DFT results

crystal, space group, system, functional, remark, result
"GaN(0001) surface with 3/4 ML NH2 and 1/4 ML NH3 atop Ga, after substitution of F for 5.7 NH2 per nm²", -, 1.05 nm² surface cell, r²SCAN+rVV10, from a provisional projection; the polar slab has an unscreened field, "⟨ICOHP⟩ of F–Ga bonds, added F bound to 1 Ga -6.51 eV; mean ICOBI per F–Ga bond, added F with 1 Ga neighbors 0.58"
cubic InP, F-43m, "V_P center, charge 0, spin 1/2, about D2d symmetry, nucleus: P with 4 In at 2.56 to 2.65 Å, 2.65 Å from the atom with the most spin, mean of 4 alike", r²SCAN on HSE06 geometries, this charge is never the stable one; a mean over unlike nuclei or directions; the isotropic part lacks core polarization, ³¹P Fermi contact hyperfine constant -11.7 MHz; b(³¹P) (A∥ = a + 2b) -1.92 MHz
a-In-Zn-O (cation ratio In:Zn = 1:1), -, "Zn atom (bonded to 4 O; 3.77 Å from the defect) at an O vacancy holding one H (charge +1; as H on metal; the missing O was bonded to 1 In and 3 Zn; nearest metals Zn at 1.9 Å, In at 1.9 Å, Zn at 2.1 Å, Zn at 2.6 Å and Zn at 3.3 Å)", LAK on r²SCAN geometries, such values missed their lab check; a learned potential made the glass, ⁶⁷Zn NQCC (C_Q) -17.3 MHz
atomic N adsorbed on bare anatase TiO2(101), -, at an adsorbate coverage of 0.86 per square nanometre, r²SCAN+rVV10, not checked against measurements, adsorption energy E_ads (negative = exothermic) -1.66 eV; E_ads (vs. ½ N2) 3.14 eV